{"compound": "cubic SrIr2", "space_group": "Fd-3m", "system": "+1.5% biaxial strain in the (001) plane", "method": "PBEsol", "mean density of states in a window of roughly ±0.2 eV centred on EF [states/eV per atom]": 1.042, "isotropically averaged Drude plasma energy [eV]": 3.357, "unscreened plasma energy in the basal plane [eV]": 3.256, "bare c-axis plasma frequency ωp,c [eV]": 3.550, "directionally averaged resistivity–mean free path product [10⁻¹⁶ Ω m²]": 13.41, "ρ0λ within the basal plane [10⁻¹⁶ Ω m²]": 14.59}